Simulation summary

Task: estimate the r²SCAN result for AlNiPdRh (space group F-43m).
Answer: states at the Fermi level per eV per atom of its element (Ni 3d) 1.27, states at the Fermi level per eV per atom of its element (Rh 4d) 0.62, states at the Fermi level per eV per atom of its element (Pd 4d) 0.28 and states at the Fermi level per eV per atom of its element (Al 3p) 0.090

Q: What does r²SCAN give for CaMg2Sn2Sr (space group P-3m1)?
A: The interband ε2 (3 eV) is 15 and the interband ε2 (5 eV) is 4.8.

Task: estimate the r²SCAN result for Au2Ca2Sr (space group Cmc2_1).
Answer: permittivity at 633 nm (ε1) -11 and permittivity at 633 nm (ε2) 9.7

Q: What does r²SCAN give for B2BaBe2O6 (space group Fddd)?
A: The bulk over shear modulus is 2.38, the longitudinal sound speed is 6.25 km/s, the transverse sound speed is 3.25 km/s, the mean sound speed is 3.63 km/s, the Debye temperature is 488 K and the minimum lattice thermal conductivity is 1.4 W/(m K).

Task: estimate the r²SCAN+SOC result for AuBr3I2Rb6 (space group C2/m).
Answer: valence spin splitting 0.00 meV, valence spin splitting coefficient α 0.00 eV Å, conduction spin splitting 0.00 meV and conduction spin splitting coefficient α 0.00 eV Å

Q: What does r²SCAN give for Cr4CuS8 (space group F-43m)?
A: The magnetisation is 0.48 T and the spin polarisation at Fermi level is 58 %.

Task: estimate the r²SCAN result for CaCu3Ni4O12 (space group Im-3).
Answer: mean spins with what they induce (Ni) 0.75 μB

Q: What does r²SCAN give for Au4GaIn2 (space group Cmcm)?
A: The formation energy is -0.13 eV per atom.

Q: What does r²SCAN give for Mn7ZnN2 (space group P4/mmm)?
A: The reflectance (450 nm) is 47 %, the reflectance (550 nm) is 49 %, the reflectance (633 nm) is 50 % and the reflectance (650 nm) is 51 %.

Q: What does r²SCAN+U give for Sn2MoO6 (space group P42/mnm)?
A: The gap slope with pressure is 3.2 meV/GPa, the computed gap slope with log volume is -0.70 eV, the computed least direct gap slope with log volume is -0.70 eV, the log moment slope with log volume is 0.20 and the hydrostatic bulk modulus is 219 GPa.

Q: What does r²SCAN give for InS8Ta5 (space group C2/m)?
A: The states at Fermi level with spin-orbit coupling is 0.45 per eV per atom.

Q: What does r²SCAN give for CaLaZn10 (space group Pmmm)?
A: The colour CIELAB (L*) is 83, the colour CIELAB (a*) is -2, the colour CIELAB (b*) is -3 and the colour CIELAB (C*) is 3.